First-principles data

- PdGa6Ge2 (P-62m, no. 189): r²SCAN volume 18 Å³/atom
- C12H10N4O6 (C2/c, no. 15): r²SCAN+rVV10 hole mass mh at 9 degrees from [101] 9.2 mₑ, hole mass mh at 4 degrees from [10−1] 32 mₑ, mh* (∥ b) 46 mₑ